First-principles data

| Compound | Symmetry | Functional | Magnetic energy difference ΔE = E_other − EFM (lowest-energy other order) [meV per magnetic atom] |
|---|---|---|---|
| Fe4F13 | C2/m, monoclinic | r²SCAN+U | -103 |
| Fe4RuRh3 | Im-3m, cubic | r²SCAN | 47 |
| MnPdSb | P4/nmm, tetragonal | r²SCAN | 51 |
| Cs2MnO3 | C2/c, monoclinic | r²SCAN+U | -56 |